Simulation summary

At the hybrid DFT (HSE06) level, W on Hf's site next to interstitial O in HfZrO4 (Pc) (polar orthorhombic phase, Hf and Zr in alternate (001) planes, charge +1, spin 1/2, about C1 symmetry, nucleus: Hf with 7 O at 2.02 to 2.25 Å, 3.14 Å from the atom with the most spin) (remark: this charge is never the stable one) shows a local spin population from Voronoi analysis of -0.004 electrons and an atomic d spin population ρ$_{d}$ (PAW sphere) of -0.004 electrons.
According to DD-PBE0 on HSE06 geometries, a vacancy of O next to a vacancy of O in ZrSiO4 (I41/amd) (charge -1, spin 1/2, about C2 symmetry, nucleus: Si with 3 O at 1.68 to 1.69 Å, 3.32 Å from the atom with the most spin, mean of 2 alike) (remark: this charge is never the stable one) has a local spin population from Voronoi analysis of 0.010 electrons.
According to DD-PBE0 on HSE06 geometries, a $\mathrm{In_{Ge}}$-$\mathrm{N_{Ge}}$ pair in diamond-cubic Ge (Fd$\bar{3}$m) (at the measured lattice, charge -1, spin 1/2, about C3v symmetry, nucleus: Ge with 4 Ge at 2.45 to 2.48 Å, 4.21 Å from the atom with the most spin, mean of 6 alike) (remark: the cell is far too small for this state; sensitive to the k-mesh) has a local spin population from Voronoi analysis of 0.016 electrons.
At the r2SCAN on HSE06 geometries level, a $\mathrm{Y_{La}}$-$\mathrm{O_{i}}$ pair in A-type La$_{2}$O$_{3}$ (charge -1, spin 1/2, about Cs symmetry, nucleus: La with 7 O at 2.38 to 2.84 Å, 3.55 Å from the atom with the most spin, mean of 2 alike) (remark: this charge is never the stable one) shows a local spin population from Voronoi analysis of -0.003 electrons.
At the DD-PBE0 on HSE06 geometries level, Cd on Ga's site next to Cd on Ga's site in zinc-blende GaP (F-43m) (charge -1, spin 1/2, about C2v symmetry, nucleus: P with 2 Ga at 2.30 Å and 2 Cd at 2.52 Å, with the most spin) shows a local spin population from Voronoi analysis of 0.287 electrons.
According to hybrid DFT (HSE06), P on C's site next to Ti on Si's site in 4H-SiC (P63mc) (4H polytype, charge 0, spin 1/2, on the quasi-cubic site of C and the quasi-cubic site of Si, about Cs symmetry, nucleus: Si with 4 C at 1.83 to 1.90 Å, 3.23 Å from the atom with the most spin, mean of 2 alike) (remark: not fully relaxed) has a local spin population from Voronoi analysis of 0.006 electrons, a N$_{s}$↑ − N$_{s}$↓ in the atom's PAW sphere of 0.002 electrons and a net p-electron spin within the atom's projector augmented-wave sphere of 0.002 electrons.
According to PBEsol on HSE06 geometries, a $\mathrm{Ti_{Hf}}$-$\mathrm{N_{i}}$ pair in m-HfO$_{2}$ (charge 0, spin 1/2, about C1 symmetry, nucleus: Hf with 7 O at 2.05 to 2.54 Å and 1 N at 2.45 Å, 2.45 Å from the atom with the most spin) (remark: this charge is never the stable one) has a local spin population from Voronoi analysis of 0.024 electrons.
At the PBEsol on HSE06 geometries level, a $\mathrm{Al_{Si}}$-$\mathrm{B_{Si}}$ pair in sinoite (Si$_{2}$N$_{2}$O) (charge +1, spin 3/2, about C1 symmetry, nucleus: Si with 1 O at 1.61 Å and 3 N at 1.69 to 1.78 Å, 1.78 Å from the atom with the most spin) shows a local spin population from Voronoi analysis of 0.000 electrons.
At the PBEsol on HSE06 geometries level, Al on Ti's site next to interstitial H in rutile TiO2 (P42/mnm) (charge -1, spin 1/2, about C1 symmetry, nucleus: Al with 6 O at 1.87 to 1.97 Å, part of the defect, 3.49 Å from the atom with the most spin) shows a local spin population from Voronoi analysis of 0.000 electrons.
According to r2SCAN on HSE06 geometries, the $\mathrm{Ni_{Y}}$ defect in cubic Y$_{2}$O$_{3}$ (charge 0, spin 1/2, on the Y site with 6 O at a mean 2.28 Å, about Ci symmetry, nucleus: Y with 6 O at 2.24 to 2.33 Å, 3.96 Å from the atom with the most spin, mean of 2 alike) has a local spin population from Voronoi analysis of 0.000 electrons.
According to hybrid DFT (HSE06), Cl on O's site next to Sr on Zr's site in monoclinic ZrO2 (P21/c) (charge -2, spin 1/2, on the O site with 3 Zr at a mean 2.09 Å, about C1 symmetry, nucleus: Zr with 7 O at 2.06 to 2.30 Å, 3.09 Å from the atom with the most spin) has a local spin population from Voronoi analysis of 0.188 electrons, a N$_{s}$↑ − N$_{s}$↓ in the atom's PAW sphere of 0.013 electrons, a net p-electron spin within the atom's projector augmented-wave sphere of 0.001 electrons, an atomic d spin population ρ$_{d}$ (PAW sphere) of 0.130 electrons and a f-electron spin density integrated over the atomic PAW sphere of 0.001 electrons.
At the hybrid DFT (HSE06) level, a $\mathrm{Hf_{Al}}$-$\mathrm{Hf_{Al}}$ pair in θ-Al$_{2}$O$_{3}$ (charge +1, spin 1/2, on the Al site with 6 O at a mean 1.93 Å and the Al site with 6 O at a mean 1.93 Å, about Cs symmetry, nucleus: Al with 4 O at 1.74 to 1.78 Å, 3.28 Å from the atom with the most spin, mean of 2 alike) shows a local spin population from Voronoi analysis of 0.002 electrons, a N$_{s}$↑ − N$_{s}$↓ in the atom's PAW sphere of 0.001 electrons and a net p-electron spin within the atom's projector augmented-wave sphere of 0.001 electrons.